[PBEsol] trigonal Ga6As5N (space group P31m, No. 157): isotropic aggregate VP = 5.067 km s⁻¹, S-wave velocity of the polycrystalline material = 2.895 km s⁻¹, Debye temperature from elastic constants = 351.0 K
[BLYP] rhombohedral TiWHf2C4 (space group R3m, No. 160), point defect Ti_W^{0}, 32 atoms per supercell, pure elements as reference (remark: doubtful: it includes the strain energy of another functional's geometry): E_f = -2.21 eV
[HSE06] monoclinic Mn2Li3NaBr4Cl4 (space group Pm, No. 6): theoretical band-gap energy = 4.62 eV
[PET-OMat-S+D3(BJ) (machine-learned potential)] CdI2-type SiS2, point defect Cu_Si, sublattice concentration 1/9: substitution energy E_sub = 2.62 eV